Computed values

1. c-BN, vacancy on the B sublattice, charge -3, atom: B with 4 N at 1.46 to 1.62 Å, 2.5 Å from the defect: r2SCAN meta-GGA ground-state Bader charge of B 2.20 e, Bader charge difference Δq of B (defective minus pristine crystal) 0.01 e
2. rutile O2Sn, interstitial H atom, charge +1, Cs symmetry: PBEsol at r2SCAN's lattice hydrogen–oxygen bond distance in the defect center 1.013 Å, H···O distance from the defect H atom to the nearest acceptor it points toward 1.902 Å
3. amorphous In-Zn-O with In:Zn = 1:1, Zn atom (neighbours O at 1.96, 1.97 and 1.98 Å; H at 1.76 Å; nearest metal Zn at 2.76 Å; 1.76 Å from the defect) at an O vacancy holding one H (charge +1; as H on metal; the missing O was bonded to 1 In and 3 Zn; nearest metals Zn at 1.7 Å, In at 2.2 Å, Zn at 2.4 Å, Zn at 2.5 Å and In at 3.3 Å): r2SCAN meta-GGA (remark: such values missed their lab check; a learned potential made the glass) ⁶⁷Zn quadrupolar coupling constant C_Q 10.7 MHz, ηQ 0.65
4. gas-phase ligand exchange IrCp(CO)2 + AlCl3 → IrCl(CO)2 + AlCpCl2: ωB97M-V on a saddle from the learned potential OrbMol-v2 (remark: not checked against measurements; DFT didn't confirm this saddle) TS electronic energy relative to the isolated reactants (singlet surface, step 1 of 2) 39.9 kJ mol⁻¹
5. a regular O atom near the interface of amorphous Al2O3 on amorphous InGaZn4O7, 0.1 Å into the amorphous Al2O3 from interface 1, total charge +1, reaction: O-H → H on another O, sought towards the channel's middle: HISS (remark: one path at one site in one model; not checked against measurements) activation energy of the forward reaction 0.40 eV, back-reaction barrier, Eb,rev 0.40 eV, energy of reaction (final minus initial state) 0.00 eV
6. alpha-quartz GeO2 [#152], B atom occupying a Ge lattice site, charge +1, spin 1, about C1 symmetry, nucleus: O with 1 B at 1.56 Å and 1 Ge at 1.90 Å, with the most spin: HSE06 hybrid DFT (remark: a lower, rearranged state exists; the sign means little, as η is near 1) ¹⁷O quadrupole coupling constant -12.3 MHz, quadrupolar asymmetry parameter ηQ 0.92
7. CH3CHCH adsorbed on the Al/Ir-terminated IrAl(110) surface: rev-vdW-DF2 (remark: this method missed its lab check) formation energy w.r.t. CH4(g) + H2(g) 2.12 eV
8. MoSi2 [#139], Rh atom occupying a Si lattice site: RPBE + defect scattering theory (remark: not checked against measurements; only the initial slope, as a whole at.% may add far less; may not be converged with the cell's size) Tr(Δρ0)/(3c) (c → 0) 274 μΩ cm per at.%
9. Si, substitutional Ni, charge -1, spin 1/2, about Cs symmetry, nucleus: Si with 4 Si at 2.35 to 2.40 Å, 3.64 Å from the atom with the most spin, mean of 4 alike: HSE06 hybrid DFT (remark: not the lowest state that a search found; the ground state is unsure; the isotropic part lacks core polarization) isotropic hyperfine constant a(²⁹Si) -19.3 MHz, ²⁹Si anisotropic hyperfine parameter b (with A∥ = a + 2b) -2.18 MHz
10. alpha-AlF3 [#167], Na atom occupying an Al lattice site: DD-RSH-CAM (remark: this charge state isn't settled) minimum Na–F interatomic distance in charge state +3 2.07 Å, Na off-site displacement, q = +3 0.85 Å, minimum Na–F interatomic distance in charge state +2 1.97 Å, Na off-site displacement, q = +2 1.23 Å, minimum Na–F interatomic distance in charge state +1 1.96 Å, Na off-site displacement, q = +1 0.72 Å
11. clean (110) surface of molybdenum, C atom (in C12H11Mo; bonded to H and 2 C, and to 2 Mo of the surface) of reacted Mo(C6H6)2 (split into C12H11Mo (on Mo) and H (on Mo)), coverage 0.89 per nm²: r2SCAN on r2SCAN+rVV10 geometries (remark: other products may be lower) ground-state Bader charge of C -0.31 e, Bader charge of C with the core hole (hole charge included) -1.28 e, extra electrons in the adsorbate's Bader volumes with the core hole relative to the ground state (overestimate of charge transfer) 0.88
12. (0001)-oriented α-Al2O3 with its surface hydroxylated to 15.3 bridging OH per nm², surface O atom (bonded to 2 Al, and to Zr of the adsorbate; level with the adsorbate-free surface's top heavy atom; one of 2 alike) beside the adsorbed product of the step O-H* + O-Zr(NMe2)3* → (O)2Zr(NMe2)2* + HNMe2 (earlier: Zr(NMe2)4 binds at O-H and loses NMe2 as HNMe2), coverage 0.73 per nm²: r2SCAN+rVV10 (remark: the product may have lower forms) O-Al bond length (min) 1.79 Å, longest O–Al bond length 1.94 Å, distance from surface O to the bonded Zr atom of the adsorbate 1.94 Å
13. gas-phase reaction chd → cyclo[CH2CHCHCHCHCH] + H, chd: 1,3-cyclohexadiene: RPBE//PBE0-D3(BJ) ΔHr(T = 298 K) 279.9 kJ mol⁻¹
14. the reaction CH2* + O* → CH* + OH* on Co(0001): rev-vdW-DF2 (remark: not checked against measurements) ΔE_rxn (species adsorbed separately) -0.07 eV
15. electron-attachment-induced cleavage of vapor-phase ZrF4(AsH3) into neutral ZrF3(AsH3) and the atomic fluorine anion: B2GP-PLYP-D3(BJ)//ωB97X-D3(BJ) (remark: not checked against measurements) thermochemical threshold at 0 K 3.38 eV
16. gas-phase dissociation GaH2(NiPr2)⁺ → GaH2 + NiPr2⁺ (rearranged): ωB97M-V//ωB97X-D3(BJ) (remark: not checked against measurements) 0 K dissociation energy 1.03 eV
17. O-terminated TiN(111) with 1 ML O on the sites of the next N layer and H on 1/3 of the O atoms, inhibitor layer of trimethoxy(propyl)silane (bound by Si(nPr)(OMe)3 + H* → SiC5H13O2* + CH4O), 1.62 nm² cell: rev-vdW-DF2//r2SCAN+rVV10 (remark: r2SCAN+rVV10 missed its lab check on layers' densities and losses) reaction energy per molecule for raising the grafting density from 0 to 0.6 nm⁻² -0.71 eV, reaction energy per molecule for raising the grafting density from 0.6 to 1.2 nm⁻² -0.89 eV, reaction energy per molecule for raising the grafting density from 1.2 to 1.8 nm⁻² -0.63 eV, reaction energy per molecule for raising the grafting density from 1.8 to 2.5 nm⁻² 0.08 eV
18. sinoite (N2OSi2), vacancy-vacancy pair (V_O–V_O), charge +1, spin 1/2, about Cs symmetry, nucleus: Si with 3 N at 1.69 to 1.70 Å, with the most spin, mean of 2 alike: PBEsol on HSE06 geometries (remark: this charge is never the stable one) integrated spin magnetization in the atom's Voronoi volume 0.279 electrons
19. Ce-doped polar orthorhombic HfO2 (Pca2₁) with Ce on 6.25% of cation sites, (111) film at +3% biaxial strain, one quasi-random Hf30Ce2O64 cell, uniform polarization reversal with oxygen crossing the cation planes, through Pbcm: DFT-LDA (remark: not checked against measurements) activation barrier for ferroelectric switching 181.9 meV per formula unit, total energy change on polarization reversal with the dopant configuration frozen -9.9 meV per formula unit, Psp (half the switching charge along c) 74.6 μC/cm2
20. InGaZnO4 [P2/m], Si on Ga's site next to Zn on Ga's site, Ga and Zn ordered in rows, charge 0, atom: Si with 4 O at 1.64 to 1.68 Å, part of the defect: r2SCAN meta-GGA ground-state Bader charge of Si 3.20 e
21. amorphous Ga-Zn oxide (Ga:Zn = 2:1), Ga atom (neighbours O at 1.79, 1.82, 1.86 and 1.88 Å; nearest metal Ga at 3.10 Å; 4.55 Å from the defect) at an O vacancy (charge +1; the missing O was bonded to 2 Ga and 2 Zn; nearest metals Ga at 1.8 Å, Zn at 2.1 Å, Ga at 2.4 Å, Zn at 2.5 Å and Ga at 3.4 Å): LAK on r2SCAN geometries (remark: a learned potential made the glass; this form is never the stable one in HSE06) atomic s spin population ρs in the PAW sphere 0.003 electrons, p-projected spin density integrated over the atomic PAW sphere 0.004 electrons, d component of the site-projected spin magnetisation (PAW sphere) 0.001 electrons
22. electron-induced heterolytic cleavage RhF2 → RhF⁺ + F⁻ in the gas phase: ωB97M-V//ωB97X-D3(BJ) (remark: not checked against measurements) thermochemical threshold at 0 K 10.14 eV
23. gas-phase reaction Be(NEtMe)2 → Be(NHMe)(NEtMe) + C2H4: ωB97M(2)//PBE0-D3(BJ) (remark: not checked against measurements) ΔH‡ (298 K), one step 295.9 kJ mol⁻¹
24. isolated Ru adatom on one Pd layer pseudomorphic with Cu(100): RPBE (remark: not checked against measurements; the adatom is metastable, as it's lower once it enters or rearranges the surface; the adatom is partly embedded, or the surface buckles under it; probably depends on the cell's size; the added element's arrangement is assumed) lowest-barrier direction's hop activation energy 0.645 eV, exchange-mechanism migration barrier of the adatom at the surface 0.747 eV